{"compound": "In-Ga-Zn oxide (amorphous, 4:1:1 metal atomic ratio)", "system": "O atom (bonded to 4 In at 2.07 to 2.41 Å), defect-free, quenched sample 7", "method": "r2SCAN with semicore states", "remark": "such values missed their lab check; a learned potential made the glass", "oxygen-17 quadrupolar coupling C_Q [MHz]": 2.51}
{"compound": "gaseous GeH3(NCO)", "system": "name: (isocyanato)germane", "method": "binary-encounter-Bethe (BEB) theory on G0W0 levels//ωB97X-D3(BJ)", "remark": "this method missed its lab check", "maximum total EI cross section [Å²]": 8.97}
{"compound": "amorphous In-Ga-Zn oxide (In:Ga:Zn = 1:3:6)", "system": "O atom (bonded to 5 Zn at 1.87 to 2.22 Å), defect-free, quenched sample 7", "method": "r2SCAN with semicore states", "remark": "such values missed their lab check; a learned potential made the glass", "oxygen-17 quadrupolar coupling C_Q [MHz]": 3.50}
{"compound": "theta-Al2O3", "space_group": "C2/m", "system": "Hf on Al's site next to Hf on Al's site, in its lowest form at each charge", "method": "DD-r2SCAN", "remark": "the pair may not be bound; not checked against measurements", "min eig(Pij), elastic dipole tensor, q = +2, EF − E_VBM = 0 (positive for expansion) [eV]": 25.5, "median eigenvalue of Pij for q = +2 and EF = Ev (positive = lattice expansion) [eV]": 29.4, "largest eigenvalue of the defect force-dipole tensor at charge +2, with the Fermi level at the valence band edge (positive when the defect expands the lattice) [eV]": 35.3}
{"compound": "a-Ga-Zn-O (cation ratio Ga:Zn = 1:1)", "system": "O atom (bonded to 2 Ga and 1 Zn; 2.68 Å from the defect) at an O vacancy holding one H (charge +1; as H on metal; the missing O was bonded to 2 Ga and 2 Zn; nearest metals Ga at 1.8 Å, Ga at 2.1 Å, Zn at 2.4 Å, Zn at 2.4 Å and Zn at 3.5 Å)", "method": "LAK on r2SCAN geometries", "remark": "such values missed their lab check; a learned potential made the glass", "oxygen-17 quadrupolar coupling C_Q [MHz]": 4.68}
{"compound": "C-type Dy2O3", "system": "platinum-on-dysprosium substitution, on the 24d site with 6 O neighbours at a mean 2.28 Å", "method": "DD-RSH-CAM", "remark": "spin-orbit coupling matters here, and is left out; less sure for a partly filled d or f shell; a charge may not be stable; the host's gap may be too wide", "(0/+1) thermodynamic transition level above the valence band edge [eV]": 3.44, "donor ionization energy (0/+1) [eV]": 3.29, "acceptor ionization energy (-1/0) [eV]": 3.53, "(-1/0) thermodynamic transition level below the conduction band edge [eV]": 3.20}
{"compound": "2H-MoTe2 (P63/mmc) with V on 4.17% of the Mo sites (5.4×10²⁰ cm⁻³)", "system": "bulk layered crystal, periodic array of neutral dopants, at the undoped r2SCAN+rVV10 lattice, no spin-orbit coupling", "method": "r2SCAN on r2SCAN+rVV10 geometries", "remark": "not checked against measurements", "energy shift of the top of the valence band on doping, with the cores of the host atoms lined up [eV]": 0.056, "unfolded weight at the valence band edge Ev [%]": 95, "vanadium character of the valence band edge [%]": 5.5, "doping-induced conduction band edge shift (aligned at the host cores) [eV]": 0.026, "Bloch character retained by the conduction band edge [%]": 99, "V contribution to the conduction band minimum [%]": 2.3}
{"compound": "HfSi2", "space_group": "Cmcm", "system": "C49 structure, axes c < a < b, in shear on (010) along [100], other stresses relaxed", "method": "r2SCAN meta-GGA", "strain energy at 1.4% shear strain [meV per atom]": 1.2, "strain energy at 3.5% shear strain [meV per atom]": 7.3, "strain energy at 7% shear strain [meV per atom]": 28.6, "strain energy at 10.5% shear strain [meV per atom]": 62.1, "strain energy at 14% shear strain [meV per atom]": 105.7, "strain energy at 17.5% shear strain [meV per atom]": 156.8}
{"compound": "the aqueous cleavage of the Si-H bond of Si(CH3)3-H (a cluster model of hydrogen-rich SiC or SiCO) by HF", "system": "3 further explicit waters, etchant at 1 mol/L, direct path with no adduct", "method": "ωB97M-V/SMD//B3LYP-D4", "remark": "this method missed its lab check; the change with temperature is unreliable", "Δ‡G at 80 °C (greatest increase from the reactants or any preceding local minimum) [kJ/mol]": 137.5, "per-bond log10 TST rate (rate in s⁻¹) for 1 M etchant at T = 80 °C": -7.5}
{"compound": "Ti_Ta in a-Ir45Ta55", "system": "mean over sites", "method": "r2SCAN meta-GGA", "remark": "this method missed its lab check; a learned potential made the glass; only 2 sites gave a value; sites were chosen for an easy hop of the host's atom", "Q − Q_self for the vacancy hop, with Ta as the self-diffusing atom (barrier difference less binding) [eV]": -0.19}
{"compound": "ordered ZnSe0.25S0.75", "space_group": "P-43m", "system": "Ni at an interstitial site (Ni_i), an ordered alloy", "method": "HSE06 hybrid DFT", "remark": "a lower state may be missing; this method missed its lab check on levels", "ZPL position for hole capture by a center of charge 0 [eV]": 2.15, "structural relaxation energy after a defect of charge 0 captures a hole [eV]": 0.50, "average phonon energy ⟨ħω⟩ for hole trapping at a defect of charge 0 [meV]": 23, "lower-bound estimate of the Huang–Rhys parameter S for hole trapping in charge state 0": 21.8, "classical barrier ΔEb for non-radiative hole capture in the 0 charge state [eV]": 1.34, "free-to-bound emission peak (radiative hole capture, initial q = 0) [eV]": 1.65}
{"compound": "reaction Rh(C2H4)2(acac)* → Rh(CH3C(O)CHC(CH2)O)(C2H4)2* + H* on Rh(111) precovered with 10.2 H per nm²", "system": "1.57 nm² cell, acac: acetylacetonate", "method": "harmonic transition-state theory on r2SCAN+rVV10//rev-vdW-DF2", "remark": "the same calculation in rev-vdW-DF2 missed its lab check on clean surfaces' barriers; the slab's lower magnetic state isn't used; may be too fast, as any rise to the separated fragments isn't counted", "log10 k_fwd (s⁻¹) at 200 °C": 9.8, "log10 k_fwd (s⁻¹) at 300 °C": 10.4, "log10 k_fwd (s⁻¹) at 400 °C": 10.9}